Simulation summary

RbTlBr3 (C2/m)
functional: r2SCAN+rVV10
density: 5.38 g/cm³
energy above competing phases: 88 meV/atom
cohesive energy: 2.70 eV/atom

CdCrO4 (Cmcm)
functional: r2SCAN
density: 4.41 g/cm³
energy above competing phases: -109 meV/atom
cohesive energy: 4.36 eV/atom
expt.: density = 4.5 g/cm³ (orthorhombic, 298 K)